First-principles data

Fe + Ba system (two neutral atoms in free space), zero of energy at infinitely separated atoms, lowest electronic state obtained / scalar-relativistic LDA (remark: not checked against measurements) / interatomic potential at 2.2 Å -2.264 eV
an isolated pair of neutral Fe and Ni atoms, lowest electronic state found, relative to the separate atoms / scalar-relativistic CCSD(T) (remark: not checked against measurements; less sure, as one determinant describes the pair poorly) / interatomic potential at 0.5 Å 1156.8 eV / interatomic potential at 1.5 Å 4.433 eV / interatomic potential at 1.6 Å 2.081 eV / interatomic potential at 1.8 Å 0.042 eV
Be + Ir system (two neutral atoms in free space), zero of energy at infinitely separated atoms, lowest electronic state obtained / scalar-relativistic PBE0 (remark: not checked against measurements) / interatomic potential at 0.45 Å 670.6 eV / interatomic potential at 0.5 Å 488.6 eV / interatomic potential at 0.6 Å 273.5 eV
Cl + Re system (two neutral atoms in free space), zero of energy at infinitely separated atoms, lowest electronic state obtained / scalar-relativistic ωB97M-V (remark: not checked against measurements; lacks spin-orbit coupling, which matters here) / interatomic potential at 1 Å 132.7 eV / interatomic potential at 1.1 Å 83.92 eV / interatomic potential at 1.2 Å 52.89 eV / interatomic potential at 1.3 Å 33.27 eV / interatomic potential at 1.4 Å 20.59 eV / interatomic potential at 1.5 Å 11.90 eV
O + Zr system (two neutral atoms in free space), zero of energy at infinitely separated atoms, lowest electronic state obtained / scalar-relativistic MP2 (remark: not checked against measurements) / interatomic potential at 1.4 Å -4.721 eV / interatomic potential at 1.5 Å -7.057 eV
Ni + In system (two neutral atoms in free space), zero of energy at infinitely separated atoms, lowest electronic state obtained / scalar-relativistic PBE0 (remark: not checked against measurements) / interatomic potential at 1.3 Å 39.10 eV / interatomic potential at 1.4 Å 24.46 eV / interatomic potential at 1.5 Å 15.03 eV / interatomic potential at 1.6 Å 8.985 eV / interatomic potential at 1.8 Å 2.638 eV / interatomic potential at 2 Å -0.226 eV
F + Kr system (two neutral atoms in free space), zero of energy at infinitely separated atoms, lowest electronic state obtained / scalar-relativistic r2SCAN (remark: not checked against measurements) / interatomic potential at 0.15 Å 10737.7 eV / interatomic potential at 0.2 Å 6249.0 eV / interatomic potential at 0.25 Å 3998.9 eV / interatomic potential at 0.3 Å 2635.1 eV / interatomic potential at 0.35 Å 1793.6 eV / interatomic potential at 0.4 Å 1260.3 eV
an isolated pair of neutral K and Lu atoms, lowest electronic state found, relative to the separate atoms / scalar-relativistic Hartree-Fock (remark: not checked against measurements) / interatomic potential at 1.3 Å 50.03 eV / interatomic potential at 1.4 Å 36.11 eV / interatomic potential at 1.5 Å 26.38 eV / interatomic potential at 1.6 Å 19.47 eV / interatomic potential at 1.8 Å 10.84 eV / interatomic potential at 2 Å 6.324 eV